Relaxed structures from a DFT study of interstitial C at the Σ3 (111)[1-10] symmetric tilt grain boundary in CsCl-type RuAl

They can include metastable forms and reference structures, such as a clean host or a free molecule. Learned potentials proposed many of the starting structures, and made any amorphous part.

A slab (56 Al, 1 C and 56 Ru atoms, net moment 2.6 μB), relaxed in r2SCAN with the first 20 atoms held:
113
Lattice="8.4373 0 0 4.2186 7.3069 0 0 0 36.33" pbc="T T F"
Al 2.105 2.441 15.773
Al 6.323 2.441 15.773
Al 4.214 6.095 15.773
Al 8.433 6.095 15.773
Ru 2.105 0.006 16.574
Ru 6.323 0.006 16.574
Ru 4.214 3.659 16.574
Ru 8.433 3.659 16.574
Al 4.214 1.224 17.731
Al 8.433 1.224 17.731
Al 6.323 4.877 17.731
Al 10.542 4.877 17.731
Ru 2.105 0.006 18.892
Ru 6.323 0.006 18.892
Ru 4.214 3.659 18.892
Ru 8.433 3.659 18.892
Al 2.105 2.441 19.678
Al 6.323 2.441 19.678
Al 4.214 6.095 19.678
Al 8.433 6.095 19.678
Ru 4.35 6.014 5.609
C 2.851 2.008 6.25
Ru 2.099 0.181 6.423
Ru 4.057 3.572 6.423
Ru 10.731 7.199 6.37
Al 6.329 4.871 7.146
Al 4.427 1.098 7.193
Al 8.375 1.229 7.251
Al 10.506 4.919 7.252
Ru 2.074 2.456 7.987
Ru 6.302 2.471 7.957
Ru 8.395 6.094 7.958
Ru 4.236 6.08 8.06
Al 8.4 3.675 8.868
Al 10.55 7.306 8.927
Al 2.097 0.003 8.965
Al 4.21 3.664 8.965
Ru 4.207 1.225 9.758
Ru 8.44 1.231 9.761
Ru 6.311 4.882 9.752
Ru 10.536 4.863 9.762
Al 6.318 2.444 10.602
Al 8.425 6.095 10.602
Al 2.112 2.435 10.662
Al 4.21 6.094 10.702
Ru 2.108 0.005 11.492
Ru 6.306 0.013 11.475
Ru 4.214 3.653 11.492
Ru 8.431 3.658 11.454
Al 4.211 1.223 12.372
Al 8.427 1.223 12.385
Al 6.325 4.875 12.377
Al 10.538 4.879 12.384
Ru 2.101 2.442 13.248
Ru 6.321 2.442 13.237
Ru 8.43 6.093 13.237
Ru 4.211 6.095 13.251
Al 2.105 0.005 13.984
Al 6.319 0.007 13.975
Al 4.213 3.657 13.984
Al 8.428 3.66 13.966
Ru 4.214 1.223 15.106
Ru 8.432 1.226 15.111
Ru 6.327 4.875 15.109
Ru 10.54 4.876 15.111
Ru 4.214 1.224 20.354
Ru 8.432 1.224 20.355
Ru 6.323 4.878 20.354
Ru 10.541 4.878 20.355
Al 2.104 0.005 21.483
Al 6.323 0.005 21.484
Al 4.214 3.659 21.483
Al 8.432 3.659 21.484
Ru 2.104 2.442 22.214
Ru 6.323 2.442 22.214
Ru 4.214 6.095 22.214
Ru 8.432 6.095 22.214
Al 4.214 1.224 23.081
Al 8.432 1.224 23.08
Al 6.323 4.877 23.08
Al 10.542 4.877 23.08
Ru 2.104 0.006 23.98
Ru 6.323 0.006 23.98
Ru 4.214 3.66 23.98
Ru 8.432 3.659 23.981
Al 2.104 2.441 24.809
Al 6.323 2.441 24.809
Al 4.214 6.095 24.809
Al 8.432 6.095 24.809
Ru 4.214 1.222 25.696
Ru 8.432 1.223 25.696
Ru 6.323 4.876 25.696
Ru 10.542 4.876 25.696
Al 2.104 0.005 26.571
Al 6.323 0.004 26.571
Al 4.214 3.658 26.571
Al 8.432 3.658 26.571
Ru 2.104 2.44 27.387
Ru 6.323 2.44 27.387
Ru 4.214 6.093 27.387
Ru 8.432 6.093 27.387
Al 4.214 1.222 28.251
Al 8.432 1.222 28.25
Al 6.323 4.876 28.25
Al 10.542 4.876 28.25
Ru 2.104 0.004 29.177
Ru 6.323 0.004 29.178
Ru 4.214 3.658 29.177
Ru 8.432 3.658 29.178
Al 2.105 2.438 29.837
Al 6.323 2.438 29.837
Al 4.214 6.092 29.837
Al 8.432 6.092 29.837

A slab (56 Al and 56 Ru atoms, net moment 5.8 μB), relaxed in r2SCAN with the first 20 atoms held:
112
Lattice="8.4373 0 0 4.2186 7.3069 0 0 0 36.33" pbc="T T F"
Al 2.105 2.441 15.773
Al 6.323 2.441 15.773
Al 4.214 6.095 15.773
Al 8.433 6.095 15.773
Ru 2.105 0.006 16.574
Ru 6.323 0.006 16.574
Ru 4.214 3.659 16.574
Ru 8.433 3.659 16.574
Al 4.214 1.224 17.731
Al 8.433 1.224 17.731
Al 6.323 4.877 17.731
Al 10.542 4.877 17.731
Ru 2.105 0.006 18.892
Ru 6.323 0.006 18.892
Ru 4.214 3.659 18.892
Ru 8.433 3.659 18.892
Al 2.105 2.441 19.678
Al 6.323 2.441 19.678
Al 4.214 6.095 19.678
Al 8.433 6.095 19.678
Ru 4.219 6.09 5.652
Ru 4.217 3.712 6.502
Ru 6.28 7.282 6.502
Ru 10.594 7.281 6.5
Al 4.218 1.222 7.17
Al 8.436 1.267 7.201
Al 6.367 4.851 7.2
Al 10.504 4.852 7.201
Ru 2.143 2.419 7.918
Ru 6.291 2.419 7.918
Ru 8.435 6.134 7.916
Ru 4.218 6.092 8.089
Al 8.436 3.658 8.834
Al 2.098 0 8.993
Al 4.216 3.668 8.993
Al 10.554 7.306 8.991
Ru 4.217 1.222 9.757
Ru 8.435 1.237 9.761
Ru 6.34 4.868 9.76
Ru 10.531 4.868 9.761
Al 2.114 2.436 10.609
Al 6.318 2.436 10.609
Al 8.435 6.102 10.609
Al 4.216 6.093 10.706
Ru 8.435 3.657 11.437
Ru 2.113 0.008 11.495
Ru 6.319 0.008 11.494
Ru 4.216 3.65 11.495
Al 4.216 1.222 12.37
Al 8.434 1.226 12.385
Al 6.328 4.874 12.383
Al 10.541 4.875 12.384
Ru 2.105 2.441 13.239
Ru 6.326 2.441 13.239
Ru 8.434 6.092 13.239
Ru 4.215 6.094 13.253
Al 2.109 0.006 13.985
Al 6.322 0.006 13.984
Al 4.215 3.655 13.985
Al 8.434 3.658 13.959
Ru 4.215 1.224 15.107
Ru 8.433 1.227 15.112
Ru 6.327 4.875 15.112
Ru 10.539 4.875 15.112
Ru 4.214 1.224 20.355
Ru 8.433 1.224 20.355
Ru 6.324 4.877 20.355
Ru 10.542 4.877 20.355
Al 2.105 0.005 21.483
Al 6.324 0.005 21.483
Al 4.214 3.659 21.483
Al 8.433 3.659 21.485
Ru 2.105 2.441 22.214
Ru 6.323 2.441 22.214
Ru 4.214 6.095 22.214
Ru 8.433 6.095 22.214
Al 4.214 1.224 23.081
Al 8.433 1.224 23.08
Al 6.324 4.877 23.08
Al 10.542 4.877 23.08
Ru 2.105 0.006 23.98
Ru 6.323 0.006 23.98
Ru 4.214 3.659 23.98
Ru 8.433 3.659 23.981
Al 2.105 2.441 24.809
Al 6.323 2.441 24.809
Al 4.214 6.095 24.809
Al 8.433 6.095 24.809
Ru 4.214 1.222 25.696
Ru 8.433 1.222 25.696
Ru 6.323 4.876 25.696
Ru 10.542 4.876 25.696
Al 2.105 0.004 26.571
Al 6.323 0.004 26.571
Al 4.214 3.658 26.571
Al 8.433 3.658 26.571
Ru 2.105 2.44 27.387
Ru 6.323 2.44 27.387
Ru 4.214 6.093 27.387
Ru 8.433 6.093 27.387
Al 4.214 1.222 28.251
Al 8.433 1.222 28.25
Al 6.323 4.876 28.25
Al 10.542 4.876 28.25
Ru 2.105 0.004 29.177
Ru 6.323 0.004 29.177
Ru 4.214 3.658 29.177
Ru 8.433 3.658 29.178
Al 2.105 2.438 29.837
Al 6.323 2.438 29.837
Al 4.214 6.092 29.837
Al 8.433 6.092 29.837

A slab (56 Al and 56 Ru atoms, net moment 9 μB), relaxed in r2SCAN with the first 20 atoms held:
112
Lattice="8.4373 0 0 4.2186 7.3069 0 0 0 36.33" pbc="T T F"
Al 2.105 2.441 15.773
Al 6.323 2.441 15.773
Al 4.214 6.095 15.773
Al 8.433 6.095 15.773
Ru 2.105 0.006 16.574
Ru 6.323 0.006 16.574
Ru 4.214 3.659 16.574
Ru 8.433 3.659 16.574
Al 4.214 1.224 17.731
Al 8.433 1.224 17.731
Al 6.323 4.877 17.731
Al 10.542 4.877 17.731
Ru 2.105 0.006 18.892
Ru 6.323 0.006 18.892
Ru 4.214 3.659 18.892
Ru 8.433 3.659 18.892
Al 2.105 2.441 19.678
Al 6.323 2.441 19.678
Al 4.214 6.095 19.678
Al 8.433 6.095 19.678
Ru 4.048 3.62 6.49
Ru 8.267 3.621 6.49
Ru 6.489 7.274 6.491
Ru 10.709 7.274 6.49
Al 4.372 1.215 7.216
Al 8.589 1.216 7.217
Al 6.166 4.869 7.216
Al 10.386 4.869 7.216
Ru 2.21 2.453 7.918
Ru 6.428 2.453 7.919
Ru 4.109 6.107 7.919
Ru 8.328 6.106 7.919
Al 2.059 0.011 8.977
Al 6.277 0.011 8.976
Al 4.26 3.664 8.977
Al 8.479 3.664 8.976
Ru 4.206 1.226 9.762
Ru 8.424 1.226 9.763
Ru 6.332 4.88 9.763
Ru 10.55 4.88 9.763
Al 2.102 2.443 10.619
Al 6.32 2.443 10.619
Al 4.217 6.096 10.619
Al 8.435 6.097 10.619
Ru 2.103 0.005 11.483
Ru 6.322 0.005 11.483
Ru 4.215 3.659 11.483
Ru 8.434 3.659 11.483
Al 4.215 1.224 12.383
Al 8.434 1.224 12.384
Al 6.322 4.877 12.384
Al 10.541 4.877 12.383
Ru 2.107 2.442 13.242
Ru 6.325 2.442 13.242
Ru 4.212 6.095 13.242
Ru 8.431 6.095 13.242
Al 2.103 0.006 13.98
Al 6.322 0.006 13.98
Al 4.215 3.659 13.98
Al 8.434 3.66 13.98
Ru 4.213 1.224 15.11
Ru 8.432 1.224 15.111
Ru 6.324 4.878 15.111
Ru 10.543 4.878 15.111
Ru 4.214 1.224 20.355
Ru 8.433 1.224 20.355
Ru 6.323 4.877 20.354
Ru 10.542 4.877 20.354
Al 2.105 0.005 21.484
Al 6.323 0.005 21.484
Al 4.214 3.659 21.484
Al 8.433 3.659 21.484
Ru 2.105 2.441 22.214
Ru 6.323 2.441 22.214
Ru 4.214 6.095 22.214
Ru 8.433 6.095 22.214
Al 4.214 1.223 23.08
Al 8.433 1.223 23.08
Al 6.323 4.877 23.08
Al 10.542 4.877 23.08
Ru 2.105 0.006 23.98
Ru 6.323 0.006 23.98
Ru 4.214 3.659 23.98
Ru 8.433 3.659 23.98
Al 2.105 2.441 24.809
Al 6.323 2.441 24.809
Al 4.214 6.094 24.809
Al 8.433 6.094 24.809
Ru 4.214 1.222 25.696
Ru 8.433 1.222 25.696
Ru 6.323 4.876 25.696
Ru 10.542 4.876 25.696
Al 2.105 0.004 26.571
Al 6.323 0.004 26.571
Al 4.214 3.658 26.571
Al 8.433 3.658 26.571
Ru 2.105 2.439 27.387
Ru 6.323 2.439 27.387
Ru 4.214 6.093 27.387
Ru 8.433 6.093 27.387
Al 4.214 1.222 28.251
Al 8.433 1.222 28.251
Al 6.323 4.876 28.251
Al 10.542 4.876 28.251
Ru 2.105 0.004 29.177
Ru 6.323 0.004 29.177
Ru 4.214 3.658 29.177
Ru 8.433 3.658 29.177
Al 2.105 2.438 29.837
Al 6.323 2.438 29.837
Al 4.214 6.091 29.837
Al 8.433 6.091 29.837
